Simulation summary

According to RPBE, the Σ41 (443)[1-10] symmetric tilt grain boundary in CsCl-type RuAl (remark: not checked against measurements) has a separation work of 3.64 J m⁻². At the RPBE//rev-vdW-DF2 level, the dissociation of adsorbed CHCC into adsorbed CH and C2 on the Si-terminated NiSi2(111) surface (remark: not checked against measurements) shows a reaction energy for separately adsorbed reactants and products of 1.02 eV. According to r2SCAN ΔSCF, a Ga atom (neighbours O at 1.82, 1.82, 1.83 and 1.90 Å; nearest metal In at 2.90 Å) in amorphous In-Ga-Zn-O (In:Ga:Zn = 1:1:2) (melt-quench model no. 4, without defects) (remark: not checked against measurements; a learned potential made the glass) has an E_B(Ga 2p) − ⟨E_B(Ga 2p, defect-free film)⟩ of -0.33 eV. According to DFT-r2SCAN, a Zn atom (bonded to 4 O; 3.26 Å from the defect) at interstitial H (charge -1; as a hydroxyl; nearest metals Zn at 2.2 Å, Zn at 2.7 Å, In at 2.7 Å, Zn at 2.7 Å and Zn at 2.8 Å) in amorphous In-Ga-Zn oxide (In:Ga:Zn = 1:1:4) (remark: not checked against measurements; a learned potential made the glass; it may ionize in a larger cell; metals trap two of the electrons, and in HSE06 such forms are almost never as stable as charge +1; without the cell's charged background, about 0.2 eV higher per unit of positive charge; with the core hole its sign may differ) has an initial-state Zn 1s core-level binding energy shift relative to the Zn average in the defect-free film of -0.42 eV and an initial-state ΔBE(Zn 1s) vs. the same atom without the defect of -0.27 eV. At the ωB97M-V/SMD//B3LYP-D4 level, the reaction HF + Y(OH)2(OYF2(H2O))(H2O) → YF3(H2O) + Y(OH)3(H2O) in water (undissociated solutes at 1 mol L⁻¹ in pure water, no explicit solvent molecules) (remark: checked against only a few measurements; the continuum hydrates HF too weakly) shows a reaction Gibbs energy Δ_rG at 25 °C of -35.1 kJ/mol and a ΔE_elec of reaction of -12.7 kJ/mol. According to DFT-HSE06, Li on Zn's site next to N on O's site in InGaZnO4 [P2/m] (Ga and Zn ordered in rows, charge -1, spin 1/2, on the O site with 2 Ga and 2 Zn at a mean 2.03 Å, about Cs symmetry, nucleus: O with 1 Ga at 2.00 Å and 3 In at 2.19 to 2.21 Å, 2.79 Å from the atom with the most spin, mean of 2 alike) has a ¹⁷O hyperfine coupling (A_xx + A_yy + A_zz)/3 of -7.99 MHz, a ¹⁷O anisotropic HFCC A_aniso (A∥ = A_iso + 2A_aniso) of -4.17 MHz, a ¹⁷O quadrupolar coupling constant C_Q of -1.05 MHz, a η of 0.21, a spin-up minus spin-down electron count in the atom's Voronoi cell of 0.022 electrons and a net s-electron spin within the atom's projector augmented-wave sphere of 0.001 electrons. At the r2SCAN-D4//ωB97X-D3(BJ) level, electron-impact ion-pair formation from gas-phase CF3CHFCF3 producing CF3CHF⁻ and CF3⁺ (parent molecule: 1,1,1,2,3,3,3-heptafluoropropane) (remark: not checked against measurements) shows a thermochemical onset at 0 K of 11.43 eV. At the ωB97M-V//ωB97X-D3(BJ) level, the gas-phase dissociation TiCp(NMe2)3⁺ → Ti(NMe2)3 + Cp⁺ (remark: not checked against measurements) shows a fragmentation energy at 0 K of 5.04 eV.